Task: estimate the PBEsol result for brookite TiO2 [Pbca] (+6.75% shear strain between [010] and [001]).
Answer: orientationally averaged effective hole mass (harmonic average) 1.634 mₑ, elastic strain energy 12.97 meV per atom and shearing stress 5.676 GPa
In the lab, unstrained TiO2 (anatase, I41/amd) shows a hole mass of 0.8 m_e.

Q: What does rVV10 give for C5FeO5 [#15] (pressurized to 2 GPa) (remark: doubtful)?
A: The orientationally averaged effective hole mass (harmonic average) is 5.194 mₑ.